| formula | symmetry | case | method | result |
|---|---|---|---|---|
| monoclinic ZrO2 | P21/c | C on O's site next to N on O's site, charge +3, at a 3-fold site of O, C1 symmetry | r²SCAN | length of the defect's C-N bond 1.177 Å; total magnetic moment (spin contribution) 0 Bohr magnetons |
| hexagonal BN | - | nearest-neighbor Mg(B)–C(B) pair, in the 0 charge state, C1 point group, lattice fixed at experiment | HSE06 | defect bond length d_C-N (shortest) 1.300 Å |